Computed values

A substitutional Er impurity at the Cd site (Er_Cd) in zinc blende cadmium sulfide was studied in r2SCAN meta-GGA, where its QTAIM charge of the Er atom with the defect in the +1 charge state equals 1.94 e.

Within DFT-LDA, wurtzite ZnO alloyed with Ca at 16.7% of the cation sites (0 GPa, Zn40Ca8O48 quasirandom supercell, single configuration) (remark: not checked against measurements) is found to have a low-frequency dielectric constant for E ⊥ c, clamped cell of 8.72 and a static relative permittivity ε_r along c at constant strain of 10.09.

Within r2SCAN+rVV10 on rescaled rev-vdW-DF2 geometries, the Si-terminated IrSi(011) slab with Al substituted at one Si site 4.5 Å below the surface (axis convention b < a < c) (remark: the same calculation in rev-vdW-DF2 missed its lab check on pure metals) is found to have a substitution energy of Al for Si relative to bulk Al and bulk Si of 0.31 eV.

the reactant complex of the gas-phase oxidative addition Rh(C2H4)Cp + SiH2Cl2 → RhH(SiHCl2)(C2H4)Cp (singlet) was studied in r2SCAN-D4//ωB97X-D3(BJ) (remark: not checked against measurements), where its ΔH_298 with respect to the isolated reactants equals -72.8 kJ/mol.